Simulation summary

We ran r2SCAN on orthorhombic CsNO3 (Pmmn, orthorhombic) and found that its effective mass of electrons is 3.20 m0.
When orthorhombic Ba3GeAs4 (Pnma, orthorhombic) is calculated with r2SCAN+rVV10, the effective mass of electrons is 0.68 m0.
When Cs2AuH (Cmcm) is calculated with r2SCAN+rVV10, the effective mass of electrons is 0.64 m0.
We ran r2SCAN+rVV10 on monoclinic Tm(OH)2Cl (P2_1/m, monoclinic) and found that its effective mass of electrons is 1.00 m0.
When monoclinic MgV2O6 (P2_1, monoclinic) is calculated with r2SCAN, the effective mass of electrons is 1.90 m0.
We ran r2SCAN+rVV10 on CdZn4Te4S (Imm2) and found that its effective mass of electrons is 0.13 m0.
When SrBiRhO6 (P-31c) is calculated with HSE06, the effective mass of electrons is 2.20 m0.
When orthorhombic Na3BaSr2Bi3 (Amm2, orthorhombic) is calculated with r2SCAN+rVV10, the effective mass of electrons is 0.11 m0.
We ran r2SCAN+rVV10 on tetragonal FrLiZnSe2 (I-4m2, tetragonal) and found that its effective mass of electrons is 0.20 m0.
When calcio-olivine (Ca2SiO4) is calculated with r2SCAN, the effective mass of electrons is 0.60 m0.
When Zr6CBr12 (R-3) is calculated with r2SCAN+rVV10, the effective mass of electrons is 2.40 m0.
When rhombohedral RaReF6 (R-3m, rhombohedral) is calculated with r2SCAN, the effective mass of electrons is 15.00 m0.
We ran r2SCAN+rVV10 on monoclinic C15H10O3 (Cc, monoclinic) and found that its effective mass of electrons is 7.50 m0.
When monoclinic GdSBr (P2_1/c, monoclinic) is calculated with r2SCAN+rVV10, the effective mass of electrons is 6.30 m0.
We ran r2SCAN+U+rVV10 on orthorhombic Rb2MnFeCl6 (Immm, orthorhombic) and found that its effective mass of electrons is 3.50 m0.
We ran r2SCAN+rVV10 on W2MoTe2Se4 (P3m1) and found that its effective mass of electrons is 0.74 m0.
When triclinic C22H30O4S2Si2 (P-1, triclinic) is calculated with r2SCAN+rVV10, the effective mass of electrons is 10.00 m0.
We ran r2SCAN+rVV10 on monoclinic TlIn2Br3 (P2_1/m, monoclinic) and found that its effective mass of electrons is 0.33 m0.
We ran r2SCAN+rVV10 on monoclinic K2NaScBr6 (P2_1/c, monoclinic) and found that its effective mass of electrons is 12.00 m0.
When monoclinic Sb3O4F (P2_1/c, monoclinic) is calculated with r2SCAN, the effective mass of electrons is 1.70 m0.
We ran r2SCAN on tetragonal Mg2HgZnS4 (I-42m, tetragonal) and found that its effective mass of electrons is 0.24 m0.
We ran r2SCAN+U on trigonal Mg2Ni2Ta2O9 (P-3c1, trigonal) and found that its effective mass of electrons is 7.70 m0.
When Rb3BiNp2Te6 (C2/m) is calculated with r2SCAN+rVV10, the effective mass of electrons is 7.20 m0.
When Ni4TiGeO8 (F-43m) is calculated with r2SCAN+U, the effective mass of electrons is 0.43 m0.